First-principles data

TaWSe4, Sb substituting for Ta in a sheet, 12.5% Sb | GGA-PBE | density of states within about 0.4 eV of the Fermi level: 0.403 states/eV per atom
orthorhombic HfNbO₈Ti₂ (Cmm2) | r²SCAN (remark: doubtful) | density of states within about 0.4 eV of the Fermi level: 0.296 states/eV per atom | spin polarisation near the Fermi level: 70.11 %
tetragonal LiNaSc₂Te₄ (P4/mmm) | GGA-PBE | density of states within about 0.4 eV of the Fermi level: 0.222 states/eV per atom
trigonal C₃HfNbTa (P3m1), neutral Ta on the Hf site, 24-atom cell | rev-vdW-DF2 | density of states within about 0.4 eV of the Fermi level: 0.311 states/eV per atom